CsRbZnTe (F-43m) was studied in PBEsol+D3(BJ), where its calculated smallest direct gap equals 1.951 eV.

LiNaK2Te2 (P-4m2) was studied in PBEsol, where its density equals 3.154 g/cm³, its mean distance to the nearest neighbour equals 3.168 Å, its lattice constant a equals 4.900 Å, its lattice constant c equals 7.967 Å and its mean distance from the K site to its 9 nearest neighbours equals 3.626 Å.

Cu2Al2Se3S (Pm) was studied in PBEsol, where its electron effective mass equals 0.78 m_e.

cubic rubidium hexabromotellurate was studied in PBEsol+D3(BJ), where its hole mass (harmonic mean over directions) equals 1.088 m_e.

Within r²SCAN, AlW2Si3 (P4mm) is found to have a density of 9.593 g/cm³, a mean distance to the nearest neighbour of 2.608 Å, a lattice constant a of 3.212 Å, a lattice constant c of 8.038 Å and a mean distance from the Al site to its 10 nearest neighbours of 2.673 Å.

Ta2SiP (P4mm) was studied in PBEsol, where its bulk modulus equals 180 GPa.

Within HSE06, InAuPd4 (C2/m) (pressurized to 6 GPa) is found to have a density of states within about 0.2 eV of the Fermi level of 0.285 states/eV per atom.

Within r²SCAN, Al2B3N5 (R3m) (at 10 GPa) is found to have a change in volume of -3.285 %.

Within WC, PdTeSe (Pmn2_1) (remark: doubtful: it includes the strain energy of another functional's geometry) is found to have an energy relative to the P3m1 structure of 60.17 meV/atom.

Within r²SCAN, MoGeO2 (C2/m) is found to have a lattice constant a of 4.851 Å, a lattice constant b of 2.803 Å, a lattice constant c of 7.108 Å, a density of 7.077 g/cm³, a mean distance to the nearest neighbour of 2.106 Å and a β of the conventional cell of 103.1 °.

Within optPBE-vdW, ZnCdMgO3 (Imm2) is found to have an electron effective mass of 0.19 m_e.

YGe (P2_1/m) was studied in r²SCAN, where its density of states within about 0.4 eV of the Fermi level equals 0.467 states/eV per atom and its highest zone-centre vibration of the computed cell equals 209.0 cm⁻¹.